single Sb atom adsorbed on Ru(0001); GGA-PBEsol (remark: the same calculation in r2SCAN+rVV10 missed its lab check on barriers); activation energy for adatom hopping along the easiest direction 0.159 eV
single Ru adatom on Cu(111) with 0.25 ML Al substituted into the top layer; GGA-PBEsol (remark: not checked against measurements; functionals disagree on its spin; the added element's arrangement is assumed); activation energy for adatom hopping along the easiest direction 0.150 eV
single Cu atom adsorbed on the Mo(110) surface at a biaxial tensile strain of 3%; r²SCAN+rVV10 (remark: not checked against measurements); activation energy for adatom hopping along the easiest direction 0.283 eV
single Mo adatom on W(110) with 0.25 ML Zr substituted into the top layer; RPBE (remark: not checked against measurements; the added element's arrangement is assumed); activation energy for adatom hopping along the easiest direction 2.055 eV